Calculated properties

crystal; space group; system; method; remark; ⟨ε_⊥⟩ [%]
MnFe₂Ni; P4/mmm; uniaxial strain ε = -2% along [001]; LDA; doubtful; 0.660
MnFePt6; P4/mmm; +1.5% uniaxial strain along [110]; r²SCAN; -; -0.477
scandium monotelluride; P6₃/mmc; uniaxial strain ε = +3% along [0001]; r²SCAN; -; -1.153
ScGe₂SbSe₅; P3m1; uniaxial strain ε = -1.5% along [11̄00]; rev-vdW-DF2; -; 0.407
HfSeTe; P3m1; uniaxial strain ε = +3% along [112̄0]; PBE+D3(BJ); -; -0.555
hexagonal close-packed nickel; -; uniaxial strain ε = -0.8% along [11̄00]; PBEsol; -; 0.237
Zr₂AlC MAX phase; -; uniaxial strain ε = +0.5% along [0001]; r²SCAN; -; -0.092
27R-SiC; R3m; -0.8% uniaxial strain along [1-100]; PBEsol; -; 0.123
NbVN2; P3m1; +1% uniaxial strain along [1-100]; PBE; -; -0.377
Mg₂ZnCdO₄; P4̄m2; uniaxial strain ε = -1% along [110]; PBEsol; -; 0.440
MgAlCH; P4/mmm; -1.5% uniaxial strain along [110]; PBEsol; -; 0.479
AgCu₅Cl₆; P3m1; uniaxial strain ε = -1.5% along [112̄0]; LDA; -; 0.611
WMo₃Te₈; P6̄m2; uniaxial strain ε = +3% along [0001]; rev-vdW-DF2; -; -0.175
Ti₃VO₆; R3; uniaxial strain ε = +0.75% along [112̄0]; PBEsol; -; -0.262
Cu2InAlO4; R-3m; +2% uniaxial strain along [0001]; PBEsol; doubtful; -0.726
NiAl₂; P3̄m1; uniaxial strain ε = -2.4% along [0001]; PBEsol; -; 0.601
Hf3V2N5; R-3m; +3% uniaxial strain along [0001]; PBE; -; -1.137
YBi2O4Cl; P4/mmm; +2.25% uniaxial strain along [001]; PBE; -; -0.209
zirconia; P4₂/nmc; uniaxial strain ε = +0.75% along [110]; PBEsol; -; -0.148
YbMn2SbBi; P3m1; -0.8% uniaxial strain along [0001]; PBEsol; -; 0.282
HfTiTe₄; P3̄m1; uniaxial strain ε = -1.5% along [112̄0]; PBE+D3(BJ); -; 0.325
HfCoNiSi₂; I4̄m2; uniaxial strain ε = +1% along [110]; PBEsol; -; -0.259
BaCuGaP₂; I4̄m2; uniaxial strain ε = -1% along [100]; PBEsol; doubtful; 0.277
InGa2Al2N5; R3m; -1.5% uniaxial strain along [1-100]; PBEsol; -; 0.398